Computed values

formula	space group	method	r2SCAN band gap with spin-orbit coupling [eV]
ordered Ba₂AsBr₀.₅Cl₀.₅	P2/m, no. 10	r2SCAN + SOC	1.30
Sr₂PI	R3̄m, no. 166	r2SCAN + SOC	1.84
Tl₂PbHgCl₄	C2/m, no. 12	r2SCAN + SOC	1.85
Bi₂SbS₄Br	C2/m, no. 12	r2SCAN + SOC	0.00
AgZnGaSe₃	Cm, no. 8	r2SCAN + SOC	0.58
C₇H₁₀N₂	P2₁/c, no. 14	r2SCAN + SOC	3.55
C24H38Br2NiO2P2	P-1	r2SCAN + SOC	1.92
C₁₈H₈F₆N₂	P2₁/c, no. 14	r2SCAN + SOC	2.40
KNaBa2(BO3)2	C2/m	r2SCAN + SOC	4.02
Rb₂SrCl₄	Pbam, no. 55	r2SCAN + SOC	5.66
NaSrYBr₆	P3̄1c, no. 163	r2SCAN + SOC	4.44
Li₅PS₄F₂	Amm2, no. 38	r2SCAN + SOC	2.60
spinel ZnSc₂O₄	-	r2SCAN + SOC	3.66
Fr₅RbH₆	C2/m, no. 12	r2SCAN + SOC	2.33
ordered Ba₀.₈Sr₀.₂HfO₃	R3̄m, no. 166	r2SCAN + SOC	4.13
Y₂HfO₅	Pnma, no. 62	r2SCAN + SOC	4.30
ordered NaGa₀.₅Al₀.₅S₂	I4̄, no. 82	r2SCAN + SOC	3.80
ScTaO₄	P2₁/c, no. 14	r2SCAN + SOC	3.14
Rb₂KScBr₆	C2/m, no. 12	r2SCAN + SOC	3.72
CsLiAs	C2/m	r2SCAN + SOC	0.98
C₁₂H₁₈O₅	Pc, no. 7	r2SCAN + SOC	3.39
FrRbAt₂	R3̄m, no. 166	r2SCAN + SOC	2.66
AgAl₃As₂Te₂	P4̄m2, no. 115	r2SCAN + SOC	1.13
RbUO₂(AsO₄)	C2/c, no. 15	r2SCAN + SOC	2.29